First-principles data

With r2SCAN, we obtain for Pr2AlTe (Cmcm) a shear modulus of 33 GPa and a Young's modulus of 84 GPa.
Calculations on SmAg3Se3 (R-3, rhombohedral) with HSE06 (remark: 4f levels left out) yield a theoretical least direct gap of 1.59 eV and a theoretical band gap with spin-orbit coupling of 1.47 eV.
Calculations on Rh2Si (I4/mcm, tetragonal) with r2SCAN yield a formation energy of -0.61 eV per atom.
With r2SCAN+rVV10, we obtain for Mg5CdO6 (C2/m, monoclinic) a density of 4.60 g/cm³, an energy above competing phases of 56 meV/atom and a cohesive energy of 4.98 eV/atom.